| compound | space group | method | cell volume per atom [Å³/atom] |
|---|---|---|---|
| Na2HgSiS4 | #82 | r²SCAN+rVV10 | 24 |
| NaLi3Zr2N4 | P3m1 | r2SCAN | 11 |